1. Ge1 Ru1 (Pm-3m), (1 1 0) facet, 8.6 Å thin film: DFT (PBE) work function 4.8 eV
2. thortveitite-type In2Ge2O7 (C2/m): DFT (PBEsol) (remark: doubtful: it includes the strain energy of another functional's geometry) E<sub>f</sub> -1.6 eV atom⁻¹
3. Ir1 La1 Si3 (I4mm), (1 0 0) facet, 8.6 Å thin film: DFT (PBEsol) electronic DOS in a window of about ±0.2 eV centered on the Fermi energy 0.478 states/eV per atom
4. Pb4Si4C5Ge3 (Pm): r2SCAN+SOC calculated band gap 0.0 eV
5. Mn1 Sb4 (C2/m), (1 1 0) facet, 3.9 Å thin film: PET-OMat-S (machine-learned potential) surface energy σ 0.5 J/m²
6. gamma-CuBr, (1 1 0) facet, 6.1 Å thin film: DFT (PBE) surface energy σ -0.1 J/m²
7. B4 Nb1 Ti1 (P-3m1), neutral niobium-site vacancy, 54-atom supercell: vdW-DF-cx electronic DOS in a window of about ±0.4 eV centered on the Fermi energy 0.205 states/eV per atom
8. ordered Ga<sub>0.25</sub>Al<sub>0.75</sub>N (P3m1), (11-20) facet, 6.3 Å thin film: DFT (PBEsol) electron affinity χ 3.4 eV
9. As1 H1 Mg2 (P4/mmm), selenium-on-arsenic substitution, sublattice concentration 1/8: PET-OMat-S (machine-learned potential) substitution energy E<sub>sub</sub> -0.5 eV
10. Cd4 Mg4 Se3 Te5 (Pm): DFT (r2SCAN) cell volume per atom 32 Å3/atom
11. ordered Si<sub>0.5</sub>Sn<sub>0.5</sub> (P6<sub>3</sub>/mmc), (11-20) facet, 7.6 Å thin film: WC electronic DOS in a window of about ±0.2 eV centered on the Fermi energy 0.527 states/eV per atom
12. S4 Sb1 V1 (P-6m2), germanium-on-antimony substitution, sublattice concentration 1/4: PBE+D3(BJ) (remark: doubtful) total magnetic moment per cell 2.275 Bohr magnetons
13. VS2 (P-3m1), sheet, 1 layer: DFT-LDA E<sub>f</sub> -1.0 eV atom⁻¹
14. MnP-type CrP (Pnma), (100) surface, 8.0 Å film: DFT (r2SCAN) (remark: doubtful: it includes the strain energy of another functional's geometry) surface energy σ 2.4 J/m²
15. Ba4 O12 Sn2 Ti1 Zr1 (I4/mmm): DFT (PBE) K<sub>0</sub> 146 GPa
16. Au1 Co3 (Pm-3m): EAM (force field) K<sub>0</sub> 174 GPa